Task: estimate the r2SCAN meta-GGA result for NbNi4P4Ti4 (space group I4/m).
Answer: absorption of a small sphere in water (400 to 700 nm) 13 μm²/μm³ and absorption of a small sphere in water (700 to 1350 nm) 5.1 μm²/μm³

Task: estimate the r2SCAN meta-GGA result for CoFeP (space group P4/nmm).
Answer: absorption of a small sphere in water (400 to 700 nm) 11 μm²/μm³ and absorption of a small sphere in water (700 to 1350 nm) 2.8 μm²/μm³

Task: estimate the r2SCAN meta-GGA result for Al3Cu2Hf3Rh (space group P-62m).
Answer: absorption of a small sphere in water (400 to 700 nm) 15 μm²/μm³ and absorption of a small sphere in water (700 to 1350 nm) 6.0 μm²/μm³

Q: What does r2SCAN meta-GGA give for Ag3Au2La4 (space group P-3m1)?
A: The absorption of a small sphere in water (400 to 700 nm) is 27 μm²/μm³ and the absorption of a small sphere in water (700 to 1350 nm) is 5.7 μm²/μm³.

Q: What does r²SCAN+rVV10 give for Nd3Te4 (space group I-43d)?
A: The absorption of a small sphere in water (400 to 700 nm) is 6.3 μm²/μm³ and the absorption of a small sphere in water (700 to 1350 nm) is 6.3 μm²/μm³.

Task: estimate the r2SCAN meta-GGA result for AlGaY (space group C2/m).
Answer: absorption of a small sphere in water (400 to 700 nm) 12 μm²/μm³ and absorption of a small sphere in water (700 to 1350 nm) 5.7 μm²/μm³

Task: estimate the r²SCAN+rVV10 result for IrRhSi2Sr2 (space group P-4m2).
Answer: absorption of a small sphere in water (400 to 700 nm) 25 μm²/μm³ and absorption of a small sphere in water (700 to 1350 nm) 8.5 μm²/μm³

Task: estimate the r2SCAN meta-GGA result for Mn4Co3Ru (space group Pmmm).
Answer: absorption of a small sphere in water (400 to 700 nm) 9.3 μm²/μm³ and absorption of a small sphere in water (700 to 1350 nm) 6.4 μm²/μm³

Task: estimate the r²SCAN+rVV10 result for As2Au4Ba (space group C2/m).
Answer: absorption of a small sphere in water (400 to 700 nm) 16 μm²/μm³ and absorption of a small sphere in water (700 to 1350 nm) 5.5 μm²/μm³

Task: estimate the r2SCAN meta-GGA result for BaCaGaGe (space group Amm2).
Answer: absorption of a small sphere in water (400 to 700 nm) 16 μm²/μm³ and absorption of a small sphere in water (700 to 1350 nm) 5.4 μm²/μm³

Task: estimate the r2SCAN meta-GGA result for InLaSr (space group P6_3/mmc).
Answer: absorption of a small sphere in water (400 to 700 nm) 21 μm²/μm³ and absorption of a small sphere in water (700 to 1350 nm) 4.6 μm²/μm³

Task: estimate the r2SCAN meta-GGA result for titanium monoaluminide (space group Cmcm).
Answer: absorption of a small sphere in water (400 to 700 nm) 15 μm²/μm³ and absorption of a small sphere in water (700 to 1350 nm) 6.3 μm²/μm³

Task: estimate the r2SCAN meta-GGA result for Pd5Zn6 (space group Immm).
Answer: absorption of a small sphere in water (400 to 700 nm) 26 μm²/μm³ and absorption of a small sphere in water (700 to 1350 nm) 4.0 μm²/μm³

Task: estimate the r2SCAN meta-GGA result for HoHg3 (space group P63/mmc).
Answer: absorption of a small sphere in water (400 to 700 nm) 20 μm²/μm³ and absorption of a small sphere in water (700 to 1350 nm) 3.1 μm²/μm³

Task: estimate the r2SCAN meta-GGA result for Cr3Mn4V (space group Pmmm).
Answer: absorption of a small sphere in water (400 to 700 nm) 12 μm²/μm³ and absorption of a small sphere in water (700 to 1350 nm) 7.4 μm²/μm³

Q: What does r2SCAN meta-GGA give for CuLaPdY (space group F-43m)?
A: The absorption of a small sphere in water (400 to 700 nm) is 21 μm²/μm³ and the absorption of a small sphere in water (700 to 1350 nm) is 11 μm²/μm³.

Q: What does r2SCAN meta-GGA give for Cu5Au2Zn (space group I4/mmm)?
A: The absorption of a small sphere in water (400 to 700 nm) is 30 μm²/μm³ and the absorption of a small sphere in water (700 to 1350 nm) is 1.2 μm²/μm³.

Q: What does r2SCAN meta-GGA give for Ti6Ga2C (space group Fm-3m)?
A: The absorption of a small sphere in water (400 to 700 nm) is 12 μm²/μm³ and the absorption of a small sphere in water (700 to 1350 nm) is 5.2 μm²/μm³.

Q: What does r2SCAN meta-GGA give for Al4Ga3W2 (space group C2/m)?
A: The absorption of a small sphere in water (400 to 700 nm) is 6.9 μm²/μm³ and the absorption of a small sphere in water (700 to 1350 nm) is 3.7 μm²/μm³.

Q: What does r2SCAN meta-GGA give for SSc3Se2 (space group Immm)?
A: The absorption of a small sphere in water (400 to 700 nm) is 38 μm²/μm³ and the absorption of a small sphere in water (700 to 1350 nm) is 7.9 μm²/μm³.

Q: What does r2SCAN meta-GGA give for S2Sc5 (space group C2/c)?
A: The absorption of a small sphere in water (400 to 700 nm) is 24 μm²/μm³ and the absorption of a small sphere in water (700 to 1350 nm) is 8.0 μm²/μm³.

Task: estimate the r2SCAN meta-GGA result for Ni3Sc4Si (space group Pmm2).
Answer: absorption of a small sphere in water (400 to 700 nm) 18 μm²/μm³ and absorption of a small sphere in water (700 to 1350 nm) 5.2 μm²/μm³

Q: What does r2SCAN meta-GGA give for Nb3S6Si (space group P6_322)?
A: The absorption of a small sphere in water (400 to 700 nm) is 10 μm²/μm³ and the absorption of a small sphere in water (700 to 1350 nm) is 2.0 μm²/μm³.

Q: What does r2SCAN meta-GGA give for MgRh8 (space group I4/mmm)?
A: The absorption of a small sphere in water (400 to 700 nm) is 8.1 μm²/μm³ and the absorption of a small sphere in water (700 to 1350 nm) is 1.8 μm²/μm³.

Q: What does r2SCAN meta-GGA give for Ta6C3N (space group R3)?
A: The absorption of a small sphere in water (400 to 700 nm) is 13 μm²/μm³ and the absorption of a small sphere in water (700 to 1350 nm) is 4.2 μm²/μm³.

Task: estimate the r2SCAN meta-GGA result for Al5AuNi4 (space group P4/mmm).
Answer: absorption of a small sphere in water (400 to 700 nm) 18 μm²/μm³ and absorption of a small sphere in water (700 to 1350 nm) 8.7 μm²/μm³

Task: estimate the r2SCAN meta-GGA result for Fe4Ge2Yb (space group P4_2/mnm).
Answer: absorption of a small sphere in water (400 to 700 nm) 19 μm²/μm³ and absorption of a small sphere in water (700 to 1350 nm) 5.9 μm²/μm³

Q: What does r²SCAN+rVV10 give for Ho2Sb5 (space group P2_1/m)?
A: The absorption of a small sphere in water (400 to 700 nm) is 12 μm²/μm³ and the absorption of a small sphere in water (700 to 1350 nm) is 4.0 μm²/μm³.

Q: What does r²SCAN+rVV10 give for RbGa2Bi2 (space group I4/mmm)?
A: The absorption of a small sphere in water (400 to 700 nm) is 13 μm²/μm³ and the absorption of a small sphere in water (700 to 1350 nm) is 6.6 μm²/μm³.

Task: estimate the r2SCAN meta-GGA result for Ca2LaPt2 (space group P21/m).
Answer: absorption of a small sphere in water (400 to 700 nm) 24 μm²/μm³ and absorption of a small sphere in water (700 to 1350 nm) 7.6 μm²/μm³

Task: estimate the r2SCAN meta-GGA result for BIr2NiSc (space group P4/mmm).
Answer: absorption of a small sphere in water (400 to 700 nm) 11 μm²/μm³ and absorption of a small sphere in water (700 to 1350 nm) 3.6 μm²/μm³

Task: estimate the r2SCAN meta-GGA result for CaPt3O4 (space group Pm-3n).
Answer: absorption of a small sphere in water (400 to 700 nm) 18 μm²/μm³ and absorption of a small sphere in water (700 to 1350 nm) 8.0 μm²/μm³